DFT results

As$_{3}$Ga$_{3}$In$_{2}$N$_{2}$ (space group Imm2), +1% strain along the [100] axis, no transverse cell relaxation
functional: DFT (PBE)
mean NN distance: 2.328 Å
shortest center-to-vertex distance in the As coordination polyhedron: 2.445 Å
maximum first-shell As–neighbour separation r$_{max}$: 2.612 Å

Cu3Au5 (space group I4/mmm), -2.4% uniaxial strain along [110], other dimensions held
functional: DFT (PBEsol)
mean NN distance: 2.718 Å
shortest center-to-vertex distance in the Cu coordination polyhedron: 2.718 Å
maximum first-shell Cu–neighbour separation r$_{max}$: 2.777 Å

Se$_{4}$SnZr, isolated sheet, ε = +1% along the shortest lattice translation, zero transverse strain
functional: DFT (PBEsol)
mean NN distance: 2.687 Å
z$_{max}$ − z$_{min}$ of the atomic positions: 3.178 Å
shortest center-to-vertex distance in the Zr coordination polyhedron: 2.678 Å
maximum first-shell Zr–neighbour separation r$_{max}$: 2.713 Å

CuAu-ordered AsGa$_{2}$P, +1.6% (001) biaxial strain, out-of-plane dimension fixed
functional: DFT (PBE)
mean NN distance: 2.447 Å
shortest center-to-vertex distance in the Ga coordination polyhedron: 2.432 Å
maximum first-shell Ga–neighbour separation r$_{max}$: 2.491 Å

Mo$_{2}$S$_{3}$Se (space group Pmn2$_{1}$), +3% (010) biaxial strain, out-of-plane dimension fixed
functional: PBE+D3(BJ)
mean NN distance: 2.442 Å
shortest center-to-vertex distance in the Mo coordination polyhedron: 2.412 Å
maximum first-shell Mo–neighbour separation r$_{max}$: 2.542 Å

MgO$_{2}$Zn (space group Pm), shear strain of +1.5% between the [001] and [010] directions
functional: DFT (PBEsol)
mean NN distance: 1.970 Å
shortest center-to-vertex distance in the Zn coordination polyhedron: 1.969 Å
maximum first-shell Zn–neighbour separation r$_{max}$: 1.987 Å

selenium (space group P3$_{1}$21), +1.5% (0001) biaxial strain, out-of-plane dimension fixed
functional: PBE+D3(BJ)
mean NN distance: 2.439 Å
shortest center-to-vertex distance in the Se coordination polyhedron: 2.439 Å
maximum first-shell Se–neighbour separation r$_{max}$: 2.439 Å

N$_{5}$Ti$_{2}$Zr$_{3}$ (space group C2/m), shear strain of +4.5% between the [001] and [010] directions
functional: DFT (r2SCAN)
mean NN distance: 2.154 Å
shortest center-to-vertex distance in the N coordination polyhedron: 2.112 Å
maximum first-shell N–neighbour separation r$_{max}$: 2.354 Å

NbOS, isolated sheet
functional: DFT (PBEsol)
mean NN distance: 2.205 Å
z$_{max}$ − z$_{min}$ of the atomic positions: 2.707 Å
lattice parameter a: 3.120 Å
average nearest-neighbor distance at the 4-coordinate S site: 2.515 Å

aluminum monoselenide, isolated sheet
functional: DFT (r2SCAN)
mean NN distance: 2.449 Å
z$_{max}$ − z$_{min}$ of the atomic positions: 4.857 Å
lattice parameter a: 3.755 Å
average nearest-neighbor distance at the 4-coordinate Al site: 2.481 Å

C$_{2}$NTaZr$_{2}$ (space group P3m1), lattice fixed to that of HfZr$_{2}$C$_{2}$N
functional: DFT (PBEsol)
mean NN distance: 2.272 Å
average nearest-neighbor distance at the 6-coordinate Ta site: 2.250 Å

BN$_{2}$Sb (space group P$\bar{3}$m1), +4.5% strain along the [0001] axis, no transverse cell relaxation
functional: rev-vdW-DF2
mean NN distance: 1.844 Å
shortest center-to-vertex distance in the B coordination polyhedron: 1.652 Å
maximum first-shell B–neighbour separation r$_{max}$: 1.652 Å

HfNa$_{2}$O$_{4}$Zn (space group C2/m), shear strain of +3.6% between the [010] and [100] directions
functional: DFT (PBEsol)
mean NN distance: 2.160 Å
shortest center-to-vertex distance in the Zn coordination polyhedron: 2.095 Å
maximum first-shell Zn–neighbour separation r$_{max}$: 2.276 Å

AlInO$_{3}$ (space group R32), +2.25% strain along the [1$\bar{1}$00] axis, no transverse cell relaxation
functional: DFT (PBEsol)
mean NN distance: 1.981 Å
shortest center-to-vertex distance in the O coordination polyhedron: 1.925 Å
maximum first-shell O–neighbour separation r$_{max}$: 2.102 Å

As$_{2}$Br$_{2}$HgIn$_{2}$ (space group C2), shear strain of +3.38% between the [001] and [010] directions
functional: DFT (PBE)
mean NN distance: 2.634 Å
shortest center-to-vertex distance in the Br coordination polyhedron: 2.707 Å
maximum first-shell Br–neighbour separation r$_{max}$: 2.877 Å

ScZr$_{3}$ (space group Pm$\bar{3}$m), shear strain of +1.12% between the [110] and [001] directions
functional: DFT (PBE)
mean NN distance: 3.191 Å
shortest center-to-vertex distance in the Sc coordination polyhedron: 3.191 Å
maximum first-shell Sc–neighbour separation r$_{max}$: 3.217 Å

Cu$_{3}$NiPt$_{2}$ (space group P$\bar{3}$m1), +2% (0001) biaxial strain, out-of-plane dimension fixed
functional: DFT (PBE)
mean NN distance: 2.617 Å
shortest center-to-vertex distance in the Ni coordination polyhedron: 2.659 Å
maximum first-shell Ni–neighbour separation r$_{max}$: 2.745 Å

MgO$_{3}$Zn$_{2}$ (space group Imm2), shear strain of +5.4% between the [001] and [100] directions
functional: DFT (PBE)
mean NN distance: 1.988 Å
shortest center-to-vertex distance in the O coordination polyhedron: 1.971 Å
maximum first-shell O–neighbour separation r$_{max}$: 2.019 Å

Al$_{5}$As$_{4}$Sb (space group R3m), lattice fixed to that of Ga$_{5}$As$_{4}$Sb
functional: DFT (PBE)
mean NN distance: 2.504 Å
average nearest-neighbor distance at the 4-coordinate Al site: 2.533 Å

CNbZr$_{2}$ (space group P6$_{3}$/mmc), lattice fixed to that of Zr$_{2}$VC
functional: DFT (PBEsol)
mean NN distance: 2.429 Å
average nearest-neighbor distance at the 12-coordinate Nb site: 3.074 Å

InGa3As3Sb (space group Amm2), +3% shear strain between [010] and [100]
functional: DFT (PBEsol)
mean NN distance: 2.501 Å
shortest center-to-vertex distance in the Ga coordination polyhedron: 2.461 Å
maximum first-shell Ga–neighbour separation r$_{max}$: 2.639 Å

BiLiO$_{6}$SnTi (space group R3), +2.25% strain along the [11$\bar{2}$0] axis, no transverse cell relaxation
functional: DFT (r2SCAN)
mean NN distance: 2.006 Å
shortest center-to-vertex distance in the Li coordination polyhedron: 2.113 Å
maximum first-shell Li–neighbour separation r$_{max}$: 2.607 Å

S$_{6}$SnTiV, isolated sheet, in-plane strain: -2%, biaxial
functional: DFT (PBEsol)
mean NN distance: 2.374 Å
z$_{max}$ − z$_{min}$ of the atomic positions: 3.027 Å
shortest center-to-vertex distance in the Ti coordination polyhedron: 2.385 Å
maximum first-shell Ti–neighbour separation r$_{max}$: 2.417 Å

N$_{2}$Sr$_{2}$Zn (space group I4/mmm), lattice fixed to that of Ca$_{2}$ZnN$_{2}$
functional: DFT (PBEsol)
mean NN distance: 2.066 Å
average nearest-neighbor distance at the 5-coordinate Sr site: 2.510 Å

RhPt (space group R-3m), -4.5% biaxial strain in the (10-10) plane, other dimensions held
functional: DFT (PBEsol)
mean NN distance: 2.602 Å
shortest center-to-vertex distance in the Pt coordination polyhedron: 2.602 Å
maximum first-shell Pt–neighbour separation r$_{max}$: 2.695 Å

Nb2HfMoS4Se4, sheet
functional: DFT (PBE)
mean NN distance: 2.516 Å
z$_{max}$ − z$_{min}$ of the atomic positions: 3.485 Å
lattice parameter a: 3.412 Å
b-axis length: 11.80 Å
average nearest-neighbor distance at the 6-coordinate Nb site: 2.538 Å

NbSSe, isolated sheet
functional: DFT (PBE)
mean NN distance: 2.526 Å
z$_{max}$ − z$_{min}$ of the atomic positions: 3.232 Å
lattice parameter a: 3.413 Å
average nearest-neighbor distance at the 6-coordinate Nb site: 2.550 Å

C$_{4}$NbTi$_{3}$ (space group P$\bar{4}$3m), +2% strain along the [110] axis, no transverse cell relaxation
functional: DFT (LDA)
mean NN distance: 2.033 Å
shortest center-to-vertex distance in the Ti coordination polyhedron: 2.032 Å
maximum first-shell Ti–neighbour separation r$_{max}$: 2.040 Å

hafnium titanate (space group I$\bar{4}$m2), +1.5% (001) biaxial strain, out-of-plane dimension fixed
functional: DFT (PBE)
mean NN distance: 2.014 Å
shortest center-to-vertex distance in the O coordination polyhedron: 1.995 Å
maximum first-shell O–neighbour separation r$_{max}$: 2.149 Å

GeSi$_{4}$ (space group R3m), -2.25% strain along the [11$\bar{2}$0] axis, no transverse cell relaxation
functional: DFT (PBEsol)
mean NN distance: 2.345 Å
shortest center-to-vertex distance in the Si coordination polyhedron: 2.339 Å
maximum first-shell Si–neighbour separation r$_{max}$: 2.391 Å

AgCo (space group P$\bar{6}$m2), -3.6% strain along the [11$\bar{2}$0] axis, no transverse cell relaxation
functional: DFT (LDA)
mean NN distance: 2.546 Å
shortest center-to-vertex distance in the Co coordination polyhedron: 2.546 Å
maximum first-shell Co–neighbour separation r$_{max}$: 2.664 Å

ScY (space group P$\bar{6}$m2), +2.4% (0001) biaxial strain, out-of-plane dimension fixed
functional: DFT (PBEsol)
mean NN distance: 3.354 Å
shortest center-to-vertex distance in the Y coordination polyhedron: 3.354 Å
maximum first-shell Y–neighbour separation r$_{max}$: 3.529 Å